Simulation summary

Al2 Co1 Hf3 Zr3 (P-62m, no. 189) | DFT (r2SCAN) (remark: metallic, and in good metals electrons carry most of the heat) | bulk over shear modulus 1.83 | longitudinal sound speed 4.82 km/s | transverse sound speed 2.71 km/s | mean sound speed 3.01 km/s | Debye temperature 331 K | minimum lattice thermal conductivity 0.78 W/(m K)
Fe3 Nb2 Si1 (P6_3/mmc, no. 194) | DFT (r2SCAN) (remark: metallic, and in good metals electrons carry most of the heat) | bulk over shear modulus 1.64 | longitudinal sound speed 6.41 km/s | transverse sound speed 3.72 km/s | mean sound speed 4.13 km/s | Debye temperature 517 K | minimum lattice thermal conductivity 1.4 W/(m K)
F8 Na6 Zn1 (Fm-3m, no. 225) | DFT (r2SCAN) | bulk over shear modulus 1.61 | longitudinal sound speed 5.36 km/s | transverse sound speed 3.13 km/s | mean sound speed 3.47 km/s | Debye temperature 441 K | minimum lattice thermal conductivity 1.2 W/(m K)
Ga3 Ru1 Sn2 Y3 (P-62m, no. 189) | DFT (r2SCAN) (remark: metallic, and in good metals electrons carry most of the heat) | bulk over shear modulus 1.69 | longitudinal sound speed 4.51 km/s | transverse sound speed 2.59 km/s | mean sound speed 2.88 km/s | Debye temperature 306 K | minimum lattice thermal conductivity 0.69 W/(m K)
Ge2 Ir3 Sr1 (P6/mmm, no. 191) | DFT (r2SCAN) (remark: metallic, and in good metals electrons carry most of the heat) | bulk over shear modulus 1.85 | longitudinal sound speed 4.87 km/s | transverse sound speed 2.73 km/s | mean sound speed 3.04 km/s | Debye temperature 347 K | minimum lattice thermal conductivity 0.85 W/(m K)
F6 Ge1 Zr1 (Fm-3m, no. 225) | DFT (r2SCAN) | bulk over shear modulus 3.64 | longitudinal sound speed 5.40 km/s | transverse sound speed 2.42 km/s | mean sound speed 2.73 km/s | Debye temperature 304 K | minimum lattice thermal conductivity 0.79 W/(m K)
Al1 Co2 Ir2 Mn2 Si1 (P-4m2, no. 115) | DFT (r2SCAN) (remark: metallic, and in good metals electrons carry most of the heat) | bulk over shear modulus 2.13 | longitudinal sound speed 5.73 km/s | transverse sound speed 3.08 km/s | mean sound speed 3.44 km/s | Debye temperature 441 K | minimum lattice thermal conductivity 1.2 W/(m K)
Co2 Ge7 Sc3 (Cmmm, no. 65) | DFT (r2SCAN) (remark: metallic, and in good metals electrons carry most of the heat) | bulk over shear modulus 2.90 | longitudinal sound speed 5.03 km/s | transverse sound speed 2.44 km/s | mean sound speed 2.75 km/s | Debye temperature 320 K | minimum lattice thermal conductivity 0.84 W/(m K)
Co1 Fe1 Si2 Y2 (P-4m2, no. 115) | DFT (r2SCAN) (remark: metallic, and in good metals electrons carry most of the heat) | bulk over shear modulus 1.37 | longitudinal sound speed 5.74 km/s | transverse sound speed 3.49 km/s | mean sound speed 3.85 km/s | Debye temperature 441 K | minimum lattice thermal conductivity 1.0 W/(m K)
Ir1 Rh3 Y4 (P4/mmm, no. 123) | DFT (r2SCAN) (remark: metallic, and in good metals electrons carry most of the heat) | bulk over shear modulus 3.24 | longitudinal sound speed 4.39 km/s | transverse sound speed 2.05 km/s | mean sound speed 2.31 km/s | Debye temperature 254 K | minimum lattice thermal conductivity 0.64 W/(m K)
Ag5 B2 F12 (P-1, no. 2) | DFT (r2SCAN) | bulk over shear modulus 4.01 | longitudinal sound speed 3.31 km/s | transverse sound speed 1.43 km/s | mean sound speed 1.62 km/s | Debye temperature 204 K | minimum lattice thermal conductivity 0.62 W/(m K)
Ag1 Ge2 Si1 Sr2 (Fmmm, no. 69) | DFT (r2SCAN) (remark: metallic, and in good metals electrons carry most of the heat) | bulk over shear modulus 1.36 | longitudinal sound speed 4.70 km/s | transverse sound speed 2.87 km/s | mean sound speed 3.17 km/s | Debye temperature 323 K | minimum lattice thermal conductivity 0.68 W/(m K)